Computed values

Compound & Space group & Functional & Result \\
\hline
Ca7SiN6 & Pbcn & DFT-r2SCAN & electrons per atom (filled shells, Si 3p) 1.1; band centre from the valence band top (filled shells, Si 3p) -3.29 eV; electrons per atom (filled shells, N 2p) 4.8; band centre from the valence band top (filled shells, N 2p) -1.26 eV \\
C6H6N2S & P21/c & r2SCAN+rVV10 & electrons per atom (filled shells, S 3p) 4.4; band centre from the valence band top (filled shells, S 3p) -1.28 eV \\
TlPaBr$_6$ & R$\bar{3}$ & r2SCAN+rVV10 & electrons per atom (filled shells, Tl 6s) 2.0; band centre from the valence band top (filled shells, Tl 6s) -3.25 eV; electrons per atom (filled shells, Tl 6p) 0.8; electrons per atom (filled shells, Pa 6d) 2.6; electrons per atom (filled shells, Pa 5f) 1.6; band centre from the valence band top (filled shells, Pa 5f) -1.21 eV \\
Rb2LaPmSe4 & P2/m & r2SCAN+rVV10 & electrons per atom (filled shells, Se 4p) 4.9; band centre from the valence band top (filled shells, Se 4p) -1.19 eV \\
CrPt9Al2 & P4/mmm & DFT-r2SCAN & electrons per atom (filled shells, Cr 3d) 4.9; band centre from the Fermi level (filled shells, Cr 3d) -1.98 eV; electrons per atom (filled shells, Pt 5d) 8.9; band centre from the Fermi level (filled shells, Pt 5d) -3.67 eV; electrons per atom (filled shells, Al 3p) 2.1; band centre from the Fermi level (filled shells, Al 3p) -5.12 eV \\
Fr$_2$(OH)Br & P2$_1$/m & r2SCAN+rVV10 & electrons per atom (filled shells, O 2p) 5.2; band centre from the valence band top (filled shells, O 2p) -1.12 eV; electrons per atom (filled shells, H 1s) 0.3; band centre from the valence band top (filled shells, H 1s) -3.86 eV; electrons per atom (filled shells, Br 4p) 5.8; band centre from the valence band top (filled shells, Br 4p) -1.27 eV \\
MgPd$_2$Au$_8$ & Immm & DFT-r2SCAN & electrons per atom (filled shells, Pd 4d) 9.5; band centre from the Fermi level (filled shells, Pd 4d) -2.32 eV; electrons per atom (filled shells, Au 5d) 9.8; band centre from the Fermi level (filled shells, Au 5d) -4.26 eV \\
alpha-LaS$_2$ & - & DFT-r2SCAN & electrons per atom (filled shells, La 5d) 1.8; electrons per atom (filled shells, La 4f) 0.2; band centre from the valence band top (filled shells, La 4f) -1.88 eV; electrons per atom (filled shells, S 3p) 4.5; band centre from the valence band top (filled shells, S 3p) -2.63 eV \\